r2SCAN meta-GGA gives a Cr interstitial defect ($\mathrm{Cr_{i}}$) in elemental silicon (in the lowest form on its migration path) (remark: this method missed its lab check) an isotropic elastic dipole in charge state +1 with the Fermi level at the VBM (positive for lattice expansion) of 4.6 eV.
HSE06 hybrid DFT predicts that a Mg interstitial defect ($\mathrm{Mg_{i}}$) in indium monophosphide (in the lowest form on its migration path) (remark: the same calculation in r2SCAN missed its lab check) has an isotropic elastic dipole in charge state +2 with the Fermi level at the VBM (positive for lattice expansion) of 8.2 eV.
HSE06 hybrid DFT gives a N antisite on the B site ($\mathrm{N_{B}}$) in c-boron nitride (in its lowest form at each charge) (remark: not checked against measurements) an isotropic elastic dipole in charge state +2 with the Fermi level at the VBM (positive for lattice expansion) of -0.3 eV.
HSE06 hybrid DFT predicts that interstitial vanadium (V, which isn't a vacancy) in zinc-blende SiGe (space group F-43m) (an ordered alloy, in the lowest form on its migration path) (remark: not checked against measurements) has an isotropic elastic dipole in charge state +2 with the Fermi level at the VBM (positive for lattice expansion) of 5.8 eV.
r2SCAN meta-GGA gives interstitial Pd in 3C-SiC (space group F-43m) (in the lowest form on its migration path) (remark: a rival form or path lies close; not checked against measurements) an elastic dipole P at charge 0, with P$_{ij}$ = P δ$_{ij}$ (positive for expansion of the host) of 25.4 eV.
RPBE gives Sb on Co's site in fluorite-type CoSi2 (space group Fm-3m) (remark: not checked against measurements) an elastic dipole P, with P$_{ij}$ = P δ$_{ij}$ (positive for expansion of the host) of 23.5 eV.
r2SCAN meta-GGA predicts that a Ni antisite on the Al site ($\mathrm{Ni_{Al}}$) in B2 nickel monoaluminide (space group #221) (remark: not checked against measurements) has an elastic dipole P, with P$_{ij}$ = P δ$_{ij}$ (positive for expansion of the host) of -3.4 eV.
RPBE predicts that an O interstitial defect ($\mathrm{O_{i}}$) in nickel (in the lowest form on its migration path) (remark: a rival form or path lies close; this method missed its lab check) has an elastic dipole P, with P$_{ij}$ = P δ$_{ij}$ (positive for expansion of the host) of 14.5 eV.
HSE06 hybrid DFT gives a substitutional Zn atom ($\mathrm{Zn_{C}}$) in carbon (space group #227) (in its lowest form at each charge) an isotropic elastic dipole in charge state -2 with the Fermi level at the VBM (positive for lattice expansion) of 30.9 eV.
r2SCAN meta-GGA gives a substitutional Nb atom ($\mathrm{Nb_{Ir}}$) in iridium (remark: the same calculation in PBEsol missed its lab check) an elastic dipole P, with P$_{ij}$ = P δ$_{ij}$ (positive for expansion of the host) of 6.7 eV.
DFT (PBEsol) predicts that substitutional Si on the Ru site ($\mathrm{Si_{Ru}}$) in B2 ruthenium monoaluminide (space group #221) (remark: not checked against measurements) has an elastic dipole P, with P$_{ij}$ = P δ$_{ij}$ (positive for expansion of the host) of 1.9 eV.
DD-r2SCAN gives a Ti interstitial defect ($\mathrm{Ti_{i}}$) in gallium monoarsenide (in its lowest form at each charge) an isotropic elastic dipole in charge state +1 with the Fermi level at the VBM (positive for lattice expansion) of 6.2 eV.
r2SCAN meta-GGA gives a substitutional Nb atom ($\mathrm{Nb_{W}}$) in wolfram (remark: the same calculation in PBEsol missed its lab check) an elastic dipole P, with P$_{ij}$ = P δ$_{ij}$ (positive for expansion of the host) of 3.3 eV.
RPBE gives substitutional Sn on the Ti site ($\mathrm{Sn_{Ti}}$) in rock-salt titanium(IV) carbide (space group #225) (remark: not checked against measurements) an elastic dipole P, with P$_{ij}$ = P δ$_{ij}$ (positive for expansion of the host) of 10.4 eV.
DD-r2SCAN predicts that substitutional W on the Ga site ($\mathrm{W_{Ga}}$) in gallium monophosphide (in its lowest form at each charge) (remark: not checked against measurements) has an isotropic elastic dipole in charge state +1 with the Fermi level at the VBM (positive for lattice expansion) of 2.7 eV.
DD-r2SCAN predicts that a vacancy of Ge in diamond-cubic Ge (space group Fd-3m) (in its lowest form at each charge) (remark: the spin is unsure) has an isotropic elastic dipole in charge state -1 with the Fermi level at the VBM (positive for lattice expansion) of -7.1 eV.
DFT (PBEsol) predicts that substitutional Nb on the Sc site ($\mathrm{Nb_{Sc}}$) in L12 scandium trialuminide (remark: not checked against measurements) has an elastic dipole P, with P$_{ij}$ = P δ$_{ij}$ (positive for expansion of the host) of -3.7 eV.
r2SCAN meta-GGA predicts that interstitial O in rock-salt TiN (space group Fm-3m) (in the lowest form on its migration path) (remark: not checked against measurements) has an elastic dipole P, with P$_{ij}$ = P δ$_{ij}$ (positive for expansion of the host) of 21.4 eV.
RPBE predicts that a substitutional W atom ($\mathrm{W_{Pt}}$) in platinum (remark: the same calculation in PBEsol missed its lab check) has an elastic dipole P, with P$_{ij}$ = P δ$_{ij}$ (positive for expansion of the host) of -0.4 eV.
r2SCAN meta-GGA predicts that a substitutional Ir atom ($\mathrm{Ir_{Ag}}$) in metallic silver (remark: the same calculation in PBEsol missed its lab check) has an elastic dipole P, with P$_{ij}$ = P δ$_{ij}$ (positive for expansion of the host) of -3.0 eV.
RPBE gives Cr on Ni's site in NiSi2 (space group Fm-3m) (remark: not checked against measurements) an elastic dipole P, with P$_{ij}$ = P δ$_{ij}$ (positive for expansion of the host) of -2.3 eV.
r2SCAN meta-GGA gives a substitutional Be atom ($\mathrm{Be_{Rh}}$) in elemental rhodium (remark: the same calculation in PBEsol missed its lab check) an elastic dipole P, with P$_{ij}$ = P δ$_{ij}$ (positive for expansion of the host) of -6.5 eV.
r2SCAN meta-GGA gives a substitutional In atom ($\mathrm{In_{Au}}$) in gold (remark: the same calculation in PBEsol missed its lab check) an elastic dipole P, with P$_{ij}$ = P δ$_{ij}$ (positive for expansion of the host) of 2.9 eV.
RPBE gives a substitutional Sn atom ($\mathrm{Sn_{Fe}}$) in bcc elemental iron (space group #229) (remark: this method missed its lab check) an elastic dipole P, with P$_{ij}$ = P δ$_{ij}$ (positive for expansion of the host) of 13.2 eV.
r2SCAN meta-GGA gives substitutional Hg on the Mg site ($\mathrm{Hg_{Mg}}$) in magnesium monoxide (in its lowest form at each charge) (remark: the supercell may bias an open shell's anisotropy; not checked against measurements) an isotropic elastic dipole in charge state +2 with the Fermi level at the VBM (positive for lattice expansion) of 12.4 eV.
RPBE gives a substitutional Hf atom ($\mathrm{Hf_{Mo}}$) in molybdenum (remark: the same calculation in PBEsol missed its lab check) an elastic dipole P, with P$_{ij}$ = P δ$_{ij}$ (positive for expansion of the host) of 7.1 eV.
r2SCAN meta-GGA gives a substitutional Cr atom ($\mathrm{Cr_{Al}}$) in aluminium (remark: the same calculation in PBEsol missed its lab check) an elastic dipole P, with P$_{ij}$ = P δ$_{ij}$ (positive for expansion of the host) of -1.9 eV.
DFT (PBEsol) predicts that a substitutional In atom ($\mathrm{In_{Nb}}$) in columbium (remark: this method missed its lab check) has an elastic dipole P, with P$_{ij}$ = P δ$_{ij}$ (positive for expansion of the host) of 3.3 eV.